crystal; space group; theory; remark; result
La2Ge2Si; C2/m; r2SCAN meta-GGA; -; "reflectance (λ = 450 nm) 47 %; reflectance (λ = 550 nm) 50 %; reflectance (λ = 633 nm) 52 %; reflectance (λ = 650 nm) 52 %"
Y3Pt2Si2; Cmcm; r2SCAN meta-GGA; -; "interband imaginary permittivity ε″ at 3 eV 8.0; interband imaginary permittivity ε″ at 5 eV 9.6"
Hf2TiS4; C2/m, no. 12; HSE06 hybrid DFT; -; calculated band gap E_g 0.00 eV
Na2PbGeCl6; R3, no. 146; r2SCAN+rVV10; -; enthalpy of formation -1.54 eV/atom
CaScIn; Pnma, no. 62; r2SCAN meta-GGA; -; "plasmonic FOM (−Re ε/Im ε) at 633 nm 0.17; α_s (opaque sample) 43 %; visible light transmission (VLT) through a 10 nm film 29 %; hyperbolic window width 0.00 eV; interband ε_2 averaged over 800–2500 nm 33"
Sc3IrGa3Ge2; P-62m; r2SCAN meta-GGA; -; "second-order elastic constant C11 190 GPa; second-order elastic constant C12 63.8 GPa; second-order elastic constant C13 73.7 GPa; second-order elastic constant C33 219 GPa; second-order elastic constant C44 89.7 GPa"
Mg5RuZn6; Cmmm; r2SCAN meta-GGA; -; "orbital-resolved DOS at E_F for Ru 4d (eV⁻¹ per Ru atom) 0.87; orbital-resolved DOS at E_F for Zn 3d (eV⁻¹ per Zn atom) 0.007"
SrHfO3; P4/mbm; r2SCAN meta-GGA; -; "second-order elastic constant C11 269 GPa; second-order elastic constant C12 94.2 GPa; second-order elastic constant C13 98.7 GPa; second-order elastic constant C33 381 GPa; second-order elastic constant C44 100 GPa; second-order elastic constant C66 127 GPa"
Nb3CoAl3Ge2; P-62m; r2SCAN meta-GGA; -; "unscreened Drude ħω_p 2.23 eV; unscreened plasma energy (minimum over polarisation directions) 1.88 eV; position of the lowest plasmon resonance 19.02 eV; α_s (opaque sample) 43 %; visible light transmission (VLT) through a 10 nm film 19 %; hyperbolic window width 0.00 eV"
SrAg2Te2; Pnma, no. 62; HSE06 hybrid DFT; -; calculated band gap E_g 1.44 eV
RbNiSbF6; P3, no. 143; r2SCAN+U; -; "NN Ni–F separation 1.96 Å; NN Sb–F separation 2.08 Å; NN Rb–F separation 2.78 Å"
LuRuB2; Pnma, no. 62; r2SCAN meta-GGA; -; bulk modulus B 206 GPa
KCu6Cl12; R-3, no. 148; HSE06 hybrid DFT; -; "maximum absolute local magnetic moment on Cu (atomic-sphere integration) 0.56 μB; maximum absolute local magnetic moment on Cl (atomic-sphere integration) 0.12 μB"
MgCrTiS4; Imma, no. 74; r2SCAN meta-GGA; -; "mean Mg Bader volume 6.4 Å^3; mean Cr Bader volume 10.0 Å^3; mean Ti Bader volume 9.7 Å^3; mean S Bader volume 27.5 Å^3"
C2H4N6O4; P-1, no. 2; r2SCAN+SOC; -; "valence-band spin-splitting energy 0.00 meV; linear-in-k valence-band spin-splitting parameter 0.00 eV Å; spin splitting of the conduction band 0.00 meV; conduction-band spin-splitting coefficient α 0.00 eV Å"
Mg7Au2Ga; P3m1; r2SCAN meta-GGA; -; bulk modulus B 57 GPa
MnSO3 (manganous sulfite); P2_1/c, no. 14; HSE06 hybrid DFT; -; maximum absolute local magnetic moment on Mn (atomic-sphere integration) 4.28 μB
Ba2SrIn2Bi4; C2/m, no. 12; r2SCAN+rVV10; -; "average net Bader charge per Ba atom 1.28 e; average net Bader charge per Sr atom 1.35 e; average net Bader charge per In atom 0.13 e; average net Bader charge per Bi atom -1.04 e"
LaNi2SbAs; P4/nmm, no. 129; r2SCAN meta-GGA; -; "plasma frequency 3.57 eV; Fermi velocity v_F (rms) 5.10 ×10⁵ m/s; resistivity–mean free path product (ρλ) 20.6 ×10⁻¹⁶ Ω m²; minimum plasma energy ħω_p 2.34 eV; maximum Drude plasma frequency 4.04 eV; ρ_0λ along the best axis 15.9 ×10⁻¹⁶ Ω m²"
Sc6Sb3As2Se; C2/m, no. 12; r2SCAN meta-GGA; -; "lightness in the CIE L*a*b* color space 69; a* value 1; colour coordinate b* -4; CIELAB chroma C* 4"
SbAsO4; P21/m; r2SCAN+rVV10; -; "electron effective mass along the b axis 0.58 m_0; effective mass m_n* for electrons 18° away from the c axis 1.1 m_0; electron effective mass at 18° from the normal to the bc plane 1.9 m_0"
Zr4N; Pm-3m; r2SCAN meta-GGA; -; volume 19.0 Å³ per atom
CaMg2Rh; Cmcm; r2SCAN meta-GGA; -; "volume-normalized absorption cross section of a small nanosphere in water (400–700 nm) 23 μm²/μm³; volume-normalized absorption cross section of a small nanosphere in water (700–1350 nm) 5.8 μm²/μm³"
CaLa2Cu2Zn2Si4; Immm, no. 71; r2SCAN meta-GGA; -; "EFG V_zz (Ca) 0.71 ×10²¹ V/m²; Ca quadrupolar asymmetry parameter η_Q 0.74; absolute value of the nuclear quadrupole coupling constant of calcium 0.699 MHz; highest zero-field quadrupole resonance frequency of the Ca nuclei 0.141 MHz; EFG V_zz (La) -5.20 ×10²¹ V/m²; La quadrupolar asymmetry parameter η_Q 0.34"
ordered SrTe0.5S0.5; P4/mmm, no. 123; r2SCAN+rVV10; -; enthalpy of formation -2.16 eV/atom
BaMnS2; P4/nmm, no. 129; r2SCAN+rVV10; -; splitting between the top valence band and the next same-spin band 0.21 eV
RhGeSbO6; P-31c, no. 163; r2SCAN meta-GGA; -; "EFG V_zz (Sb) 6.29 ×10²¹ V/m²; Sb quadrupolar asymmetry parameter η_Q 0.00; absolute value of the nuclear quadrupole coupling constant of antimony 82.6 MHz; highest zero-field quadrupole resonance frequency of the Sb nuclei 24.8 MHz; EFG V_zz (O) -13.8 ×10²¹ V/m²; O quadrupolar asymmetry parameter η_Q 0.29"
Ti2Rh3Al; P-3m1; r2SCAN meta-GGA; -; "NN Rh–Al separation 2.55 Å; NN Ti–Rh separation 2.59 Å"
Ti2NbIr; Fm-3m; r2SCAN meta-GGA; -; volume 15.6 Å³ per atom
Na4Sc3NpSe8; R-3m, no. 166; r2SCAN meta-GGA; -; m_h (∥ ab) 1.1 m_0
K2AgF5; C2/c, no. 15; r2SCAN meta-GGA; -; "NN Ag–F separation 2.06 Å; NN K–F separation 2.62 Å"
DyNiBi; F-43m, no. 216; r2SCAN meta-GGA; 4f levels left out; "linear pressure coefficient of E_g 4.2 meV/GPa; calculated band-gap deformation potential dE_g/d ln V -0.38 eV; calculated hydrostatic deformation potential of the lowest direct gap (dE/d ln V) -8.48 eV; bulk modulus 90.1 GPa"